## In2ZnRhBa (space group P4/mmm)
r²SCAN results
plasma energy ħω_p: 3.24 eV
RMS Fermi velocity: 3.95 ×10⁵ m/s
figure of merit ρ_0λ: 20.7 ×10⁻¹⁶ Ω m²
smallest principal plasma frequency: 3.22 eV
largest principal plasma frequency: 3.27 eV
product of bulk resistivity and mean free path (ρ_0λ) along the optimal axis: 20.6 ×10⁻¹⁶ Ω m²

## ZnNi2La2 (space group C2/c)
r²SCAN results
plasma energy ħω_p: 2.66 eV
RMS Fermi velocity: 2.91 ×10⁵ m/s
figure of merit ρ_0λ: 21.6 ×10⁻¹⁶ Ω m²
smallest principal plasma frequency: 2.28 eV
largest principal plasma frequency: 3.02 eV
product of bulk resistivity and mean free path (ρ_0λ) along the optimal axis: 16.8 ×10⁻¹⁶ Ω m²

## CuPt2Ni2 (space group Immm)
r²SCAN results
plasma energy ħω_p: 5.47 eV
RMS Fermi velocity: 4.43 ×10⁵ m/s
figure of merit ρ_0λ: 8.78 ×10⁻¹⁶ Ω m²
smallest principal plasma frequency: 4.49 eV
largest principal plasma frequency: 6.50 eV
product of bulk resistivity and mean free path (ρ_0λ) along the optimal axis: 6.43 ×10⁻¹⁶ Ω m²

## Au2Pd5La (space group I4/mmm)
r²SCAN results
plasma energy ħω_p: 3.69 eV
RMS Fermi velocity: 5.88 ×10⁵ m/s
figure of merit ρ_0λ: 23.1 ×10⁻¹⁶ Ω m²
smallest principal plasma frequency: 3.57 eV
largest principal plasma frequency: 3.92 eV
product of bulk resistivity and mean free path (ρ_0λ) along the optimal axis: 21.0 ×10⁻¹⁶ Ω m²

## C15 LuFe2 (space group Fd-3m)
r²SCAN results
plasma energy ħω_p: 3.77 eV
RMS Fermi velocity: 2.87 ×10⁵ m/s
figure of merit ρ_0λ: 13.0 ×10⁻¹⁶ Ω m²
charge-current spin polarization P_j: 34 %

## NbFe9Al2 (space group P4/mmm)
r²SCAN results
plasma energy ħω_p: 2.96 eV
RMS Fermi velocity: 3.29 ×10⁵ m/s
figure of merit ρ_0λ: 21.0 ×10⁻¹⁶ Ω m²
smallest principal plasma frequency: 2.38 eV
largest principal plasma frequency: 3.22 eV
product of bulk resistivity and mean free path (ρ_0λ) along the optimal axis: 17.8 ×10⁻¹⁶ Ω m²

## Au6AgMg3 (space group P2_1/m)
r²SCAN results
plasma energy ħω_p: 5.98 eV
RMS Fermi velocity: 9.49 ×10⁵ m/s
figure of merit ρ_0λ: 13.9 ×10⁻¹⁶ Ω m²
smallest principal plasma frequency: 5.02 eV
largest principal plasma frequency: 7.25 eV
product of bulk resistivity and mean free path (ρ_0λ) along the optimal axis: 9.87 ×10⁻¹⁶ Ω m²

## CrV3B4 (space group Pmm2)
r²SCAN results
plasma energy ħω_p: 4.10 eV
RMS Fermi velocity: 3.83 ×10⁵ m/s
figure of merit ρ_0λ: 12.1 ×10⁻¹⁶ Ω m²
smallest principal plasma frequency: 3.44 eV
largest principal plasma frequency: 5.01 eV
product of bulk resistivity and mean free path (ρ_0λ) along the optimal axis: 8.65 ×10⁻¹⁶ Ω m²

## Mg3CaSr3 (space group Cmmm)
r²SCAN results
plasma energy ħω_p: 3.41 eV
RMS Fermi velocity: 4.73 ×10⁵ m/s
figure of merit ρ_0λ: 21.3 ×10⁻¹⁶ Ω m²
smallest principal plasma frequency: 3.38 eV
largest principal plasma frequency: 3.45 eV
product of bulk resistivity and mean free path (ρ_0λ) along the optimal axis: 20.6 ×10⁻¹⁶ Ω m²

## SnNdLi (space group P6_3mc)
r²SCAN results
plasma energy ħω_p: 1.59 eV
RMS Fermi velocity: 3.60 ×10⁵ m/s
figure of merit ρ_0λ: 75.8 ×10⁻¹⁶ Ω m²
smallest principal plasma frequency: 1.41 eV
largest principal plasma frequency: 1.68 eV
product of bulk resistivity and mean free path (ρ_0λ) along the optimal axis: 71.0 ×10⁻¹⁶ Ω m²

## Ru2InBa3O9 (space group P-3m1)
r²SCAN results
plasma energy ħω_p: 1.65 eV
RMS Fermi velocity: 2.73 ×10⁵ m/s
figure of merit ρ_0λ: 50.0 ×10⁻¹⁶ Ω m²
smallest principal plasma frequency: 0.04 eV
largest principal plasma frequency: 2.02 eV
product of bulk resistivity and mean free path (ρ_0λ) along the optimal axis: 33.4 ×10⁻¹⁶ Ω m²

## V2Ga5 (space group P4/mbm)
r²SCAN results
plasma energy ħω_p: 1.64 eV
RMS Fermi velocity: 2.85 ×10⁵ m/s
figure of merit ρ_0λ: 57.9 ×10⁻¹⁶ Ω m²
smallest principal plasma frequency: 1.16 eV
largest principal plasma frequency: 1.83 eV
product of bulk resistivity and mean free path (ρ_0λ) along the optimal axis: 48.6 ×10⁻¹⁶ Ω m²

## GaAu5Pd4 (space group C2/m)
r²SCAN results
plasma energy ħω_p: 5.49 eV
RMS Fermi velocity: 8.28 ×10⁵ m/s
figure of merit ρ_0λ: 14.5 ×10⁻¹⁶ Ω m²
smallest principal plasma frequency: 5.04 eV
largest principal plasma frequency: 6.00 eV
product of bulk resistivity and mean free path (ρ_0λ) along the optimal axis: 12.8 ×10⁻¹⁶ Ω m²

## AuTiHf (space group P4/nmm)
r²SCAN results
plasma energy ħω_p: 2.90 eV
RMS Fermi velocity: 3.45 ×10⁵ m/s
figure of merit ρ_0λ: 21.0 ×10⁻¹⁶ Ω m²
smallest principal plasma frequency: 2.80 eV
largest principal plasma frequency: 2.94 eV
product of bulk resistivity and mean free path (ρ_0λ) along the optimal axis: 19.6 ×10⁻¹⁶ Ω m²

## ordered PtGa0.75Al0.25 (space group R3)
r²SCAN results
plasma energy ħω_p: 3.12 eV
RMS Fermi velocity: 5.25 ×10⁵ m/s
figure of merit ρ_0λ: 28.2 ×10⁻¹⁶ Ω m²
smallest principal plasma frequency: 3.08 eV
largest principal plasma frequency: 3.14 eV
product of bulk resistivity and mean free path (ρ_0λ) along the optimal axis: 27.8 ×10⁻¹⁶ Ω m²

## SnAuYb (space group Imm2)
r²SCAN results
plasma energy ħω_p: 2.01 eV
RMS Fermi velocity: 2.52 ×10⁵ m/s
figure of merit ρ_0λ: 35.0 ×10⁻¹⁶ Ω m²
smallest principal plasma frequency: 1.53 eV
largest principal plasma frequency: 2.35 eV
product of bulk resistivity and mean free path (ρ_0λ) along the optimal axis: 27.0 ×10⁻¹⁶ Ω m²

## Ga2Ho (space group P6/mmm)
r²SCAN results
plasma energy ħω_p: 4.97 eV
RMS Fermi velocity: 7.36 ×10⁵ m/s
figure of merit ρ_0λ: 15.2 ×10⁻¹⁶ Ω m²
smallest principal plasma frequency: 4.35 eV
largest principal plasma frequency: 5.25 eV
product of bulk resistivity and mean free path (ρ_0λ) along the optimal axis: 14.0 ×10⁻¹⁶ Ω m²

## Zn4CuNiLa2 (space group Amm2)
r²SCAN results
plasma energy ħω_p: 3.29 eV
RMS Fermi velocity: 4.62 ×10⁵ m/s
figure of merit ρ_0λ: 22.2 ×10⁻¹⁶ Ω m²
smallest principal plasma frequency: 2.52 eV
largest principal plasma frequency: 3.76 eV
product of bulk resistivity and mean free path (ρ_0λ) along the optimal axis: 17.8 ×10⁻¹⁶ Ω m²

## Bi2CrZr6 (space group P-62m)
r²SCAN results
plasma energy ħω_p: 2.44 eV
RMS Fermi velocity: 2.74 ×10⁵ m/s
figure of merit ρ_0λ: 24.4 ×10⁻¹⁶ Ω m²
smallest principal plasma frequency: 1.70 eV
largest principal plasma frequency: 3.47 eV
product of bulk resistivity and mean free path (ρ_0λ) along the optimal axis: 12.4 ×10⁻¹⁶ Ω m²

## SnCu2La5 (space group I4/mcm)
r²SCAN results
plasma energy ħω_p: 2.01 eV
RMS Fermi velocity: 2.18 ×10⁵ m/s
figure of merit ρ_0λ: 29.1 ×10⁻¹⁶ Ω m²
smallest principal plasma frequency: 1.98 eV
largest principal plasma frequency: 2.02 eV
product of bulk resistivity and mean free path (ρ_0λ) along the optimal axis: 28.5 ×10⁻¹⁶ Ω m²

## Ga3PdSc3Si2 (space group P-62m)
r²SCAN results
plasma energy ħω_p: 3.11 eV
RMS Fermi velocity: 3.93 ×10⁵ m/s
figure of merit ρ_0λ: 21.3 ×10⁻¹⁶ Ω m²
smallest principal plasma frequency: 2.64 eV
largest principal plasma frequency: 3.31 eV
product of bulk resistivity and mean free path (ρ_0λ) along the optimal axis: 19.0 ×10⁻¹⁶ Ω m²

## IrNi2 (space group P-3m1)
r²SCAN results
plasma energy ħω_p: 6.67 eV
RMS Fermi velocity: 4.48 ×10⁵ m/s
figure of merit ρ_0λ: 6.09 ×10⁻¹⁶ Ω m²
smallest principal plasma frequency: 5.82 eV
largest principal plasma frequency: 7.06 eV
product of bulk resistivity and mean free path (ρ_0λ) along the optimal axis: 5.50 ×10⁻¹⁶ Ω m²

## CuHf4Si (space group P4/mcc)
r²SCAN results
plasma energy ħω_p: 2.90 eV
RMS Fermi velocity: 2.38 ×10⁵ m/s
figure of merit ρ_0λ: 15.7 ×10⁻¹⁶ Ω m²
smallest principal plasma frequency: 2.45 eV
largest principal plasma frequency: 3.63 eV
product of bulk resistivity and mean free path (ρ_0λ) along the optimal axis: 10.8 ×10⁻¹⁶ Ω m²

## B1 NdS
r²SCAN results
plasma energy ħω_p: 6.77 eV
RMS Fermi velocity: 9.58 ×10⁵ m/s
figure of merit ρ_0λ: 10.8 ×10⁻¹⁶ Ω m²